When an O vacancy near the interface of orthorhombic HfO2(100) on amorphous Al2O3 (0.8 Å into the orthorhombic HfO2 from interface 1, at a site bonded to 1 Al + 2 Hf) is calculated with HSE06 (remark: one site in one model; this method missed its lab check), the Fermi energy, from the orthorhombic HfO₂ VBM, at which charge states -1 and -2 are equally stable is 5.58 eV, the (-1/-2) charge transition level relative to the o-HfO₂ CBM, measured downward is 0.45 eV, the Fermi level above the amorphous Al₂O₃ VBM at which charge states -1 and -2 have equal formation energy is 5.25 eV and the trap depth below the conduction band of amorphous Al₂O₃, -1/-2 transition is 0.19 eV. We ran HSE06 on near-interface H interstitial in the o-HfO₂(100)/a-SiO₂ stack (orthorhombic HfO₂, 4.0 Å from interface 2, O CN = 1 at q = +1, Hf CN = 3 at q = -2) (remark: one site in one model; one charge is only metastable; its depth differs with its charge; this method missed its lab check) and found that its Fermi energy, from the orthorhombic HfO₂ VBM, at which charge states -1 and -2 are equally stable is 6.18 eV, its (-1/-2) charge transition level relative to the o-HfO₂ CBM, measured downward is -0.15 eV, its Fermi level above the amorphous SiO₂ VBM at which charge states -1 and -2 have equal formation energy is 6.58 eV and its trap depth below the conduction band of amorphous SiO₂, -1/-2 transition is 0.89 eV.